r2SCAN run on Hf₂Ge₀.₅Ni₀.₅ (space group I4/mcm, no. 140), chemically disordered alloy finished: mixing energy per atom (ΔE_mix) = 38.9 meV atom⁻¹, Ω (regular solution model) = 0.467 eV per shared site, net spin moment ms = 0.00 μB/atom, crystallographic density Dx = 12.58 g cm⁻³, deviation from Vegard's law, (V − V_Vegard)/V_Vegard = 0.8 %
r2SCAN+rVV10 run on C4H8BF4LiO (space group P21/c) finished: layer exfoliation energy = 13.3 meV/Å², per-atom exfoliation energy = 15 meV atom⁻¹, ionization potential of the 2D sheet = 6.73 eV, 1L electron affinity = 0.38 eV
r2SCAN run on Mg₂Ni₃Ga(01-12) surface (space group R-3m, no. 166), half a plane of NiGa termination above Mg finished: outward relaxation of surface Ga atoms relative to the slab center = 0.01 Å, outward relaxation of surface Ni atoms relative to the slab center = -0.23 Å
HSE06 run on Al₄SnO₇ (space group Pmn2₁, no. 31), O-site N (NO), crystallographic site 4b, atomic coordinates (0.22, 0.36, 0.17) (remark: further charges may be stable) finished: (0/−) thermodynamic transition level above the valence band edge = 1.38 eV, (0/−) thermodynamic transition level below the conduction band edge = 3.29 eV
r2SCAN+rVV10 run on MnAlTe₄ (space group P2/m, no. 10) finished: single-layer total magnetization = 2.89 μB per formula unit, layer height h from lowest to highest nucleus = 3.34 Å, repeat distance per layer in the bulk = 6.31 Å, closest atomic contact between neighboring layers = 3.84 Å
r2SCAN+rVV10 on a learned potential's paths run on ordered AlSb₀.₂₅As₀.₇₅ (space group P-43m, no. 215), Vac_Al migration, ion charge: 3, path: the easiest finished: migration energy barrier = 1.53 eV
r2SCAN with HSE06 band edges run on K₂Cd(SeO₃)₂ (space group R-3m, no. 166), O vacancy defect (VO), growth conditions giving the lowest defect formation energy (remark: further charges may be stable) finished: formation energy with the Fermi level at midgap = 1.44 eV
r2SCAN run on weberite-type La₃TaO₇(110) surface, half a plane of O termination above 2 O and O, from the bulk band edges finished: valence band maximum below the vacuum level = 6.50 eV